{"formula": "Hg2O7Sb2", "sg": "C2/c, No. 15", "xc": "DFT (r2SCAN)", "net magnetization [μ_B/atom]": 0.00}
{"formula": "Bi2MgO6", "sg": "P42/mnm, No. 136", "experimental value": "optical gap = 1.61 eV (diffuse reflectance)", "xc": "r2SCAN+rVV10", "computed E_gap [eV]": 0.13}
{"formula": "ZnSiAs2", "sg": "Pmc21", "xc": "G0W0@r2SCAN (with r2SCAN's spin-orbit coupling added)", "computed minimum direct band gap (G0W0+SOC) [eV]": 1.15, "computed direct QP gap minus fundamental QP gap (G_0W_0, SOC included) [eV]": 0.07}
{"formula": "2H-SSeW", "sg": "P63mc, No. 186", "xc": "r2SCAN+rVV10 with the gap of HSE06, with independent particles", "highest principal refractive index n_max (1550 nm)": 3.67}
{"formula": "BHf2PtRh5", "sg": "Cm, No. 8", "xc": "r2SCAN, Reuss's bound at 300 K", "BR (300 K, r2SCAN) [GPa]": 224.4}
{"formula": "CsRh5S8", "sg": "C2/m, No. 12", "case": "temperature: 600, bands: hse06, carriers: holes, doping: 19", "xc": "phonons at Γ and the response to a field (r2SCAN)", "static dielectric constant used in AMSET": 19.2, "effective POP energy [meV]": 15}
{"formula": "Co2Fe5Ni", "sg": "P4/mmm, No. 123", "xc": "DFT (r2SCAN)", "bulk modulus B0 [GPa]": 193}
{"formula": "C3Ti2V", "sg": "P63/mmc, No. 194", "xc": "DFT-PBEsol", "atomic volume [Å3/atom]": 9.5}
{"formula": "Sr2NbO4", "sg": "I4/mmm", "xc": "DFT (r2SCAN)", "atomic volume [Å3/atom]": 14.6}
{"formula": "(107) As3Ba2Ca2F5Zn3 surface", "sg": "P4/nmm, No. 129", "xc": "DFT (r2SCAN)", "surface formation energy [J m⁻²]": 0.50}
{"formula": "F3Li2MgNbO2", "sg": "Imm2, No. 44", "case": "temperature: 300", "xc": "DFT (r2SCAN)", "c-axis lattice thermal conductivity at 300 K from the Boltzmann transport equation with r2SCAN [W/m·K]": 4.87}
{"formula": "Ag2GeHgS2Te2", "sg": "C2, No. 5", "xc": "G0W0 with spin-orbit coupling", "computed E_gap [eV]": 0.73}
{"formula": "AlP", "sg": "P42/mnm, No. 136", "xc": "r2SCAN+rVV10", "rigidity modulus [GPa]": 31, "Young's modulus [GPa]": 83}
{"formula": "Ga(SeO4)F", "sg": "C2/c", "xc": "a calculation of effective masses (r2SCAN on HSE06's structure, without spin-orbit coupling)", "electron density-of-states effective mass [m0]": 0.49, "m*_DOS,h [m0]": 3.27, "mean hole effective mass mh* [m0]": 3.39, "smallest vertical gap to the next band up among states near the conduction band edge [eV]": 1.50, "m*e along the lightest axis [m0]": 0.46, "electron effective mass in the heaviest direction [m0]": 0.55}
{"formula": "Lu2S5Zr", "sg": "Pnma, No. 62", "xc": "vdW-DF-cx", "theoretical density [g/cm^3]": 6.53, "energy above the convex hull of competing phases [meV atom⁻¹]": -13}
{"formula": "GeOSr3", "sg": "Pnma, No. 62", "xc": "r2SCAN with spin-orbit coupling", "r²SCAN valence-band split-off gap Δso [eV]": 0.135, "valence-band-edge spin splitting calculated with r²SCAN [meV]": 0.000, "r2SCAN k-linear spin-splitting coefficient at the VBM [eV Å]": 0.00, "proportion of Rashba-type spin texture at the VB edge calculated with r²SCAN [%]": 0.00, "r²SCAN spin-splitting energy ΔE at the CBM [meV]": 0.000}